Pd4Te(101) surface (P-421c), 7.9 Å thick layer by GGA-PBEsol → density of states within about 0.2 eV of the Fermi level 0.779 states/eV per atom
ZnIr2Sn2(0001) surface (P-3m1), 11.0 Å thick layer by r2SCAN+rVV10 → density of states within about 0.2 eV of the Fermi level 0.360 states/eV per atom